Compound  Space group  System  Theory  Remark  Result
IrSnS4  P2/m  -  r²SCAN-L  -  N(E) within ~0.2 eV of EF 0.485 states/eV per atom
Ca3Pt6B2Si  C2/m, no. 12  V_Ca^0 center (20-fold site), 36-atom simulation cell  HSE06 hybrid DFT  -  N(E) within ~0.4 eV of EF 0.250 states/eV per atom
Cu7Al  Fm-3m, no. 225  -  DFT (PBEsol)  -  N(E) within ~0.4 eV of EF 0.297 states/eV per atom
Sr3CaF8  I4/mmm  Bi substituting for Ca, 1 in 4  HSE06 hybrid DFT  -  total spin magnetic moment of the cell 1 μB; maximum atom-resolved spin moment 0.345 μB
Mn3FeP2  Pm, no. 6  Cr_Fe center, 1 in every 4 substituted  r2SCAN meta-GGA  doubtful  substitutional energy 0.12 eV
Fe2PtAu  -  (110) thin film, t ≈ 8 Å, outermost Au atoms replaced with Ag  DFT-LDA  -  computed bandgap energy 0.00 eV
MgCd2HgSe4  Pmm2, no. 25  Br_Se center (next to 2 Cd and 2 Hg), 1 in every 16 substituted  PBEsol+D3  -  computed largest gap near EF 0.656 eV; computed gap between the highest occupied and lowest unoccupied levels 0.000 eV
NaLiZnSe2  C2/m  (010) surface, 4.0 Å film  r2SCAN meta-GGA  -  VBM depth below vacuum 5.35 eV